With RPBE, we obtain for one adsorbed antimony atom at a step with a triangular microfacet (B type) on the (111) surface of platinum (remark: the same calculation in r2SCAN+rVV10 missed its lab check on barriers) a hopping barrier on the upper terrace of 0.292 eV. With PBEsol ΔSCF on r2SCAN+rVV10 geometries, we obtain for a surface Hf atom (bonded to 6 O and H; 3.8 Å below the adsorbate-free surface's top heavy atom; one of 2 alike) beside intact adsorbed BH3 on OH-terminated amorphous HfO2 (6.7 OH nm⁻²) (coverage 0.84 per nm²) (remark: its lab check passed, but had no case like this; one small patch, and a learned potential made the glass; less sure for a transition metal in a compound) a core-level Hf 4f7/2 binding-energy shift (relative to the substrate's own line) of -0.01 eV.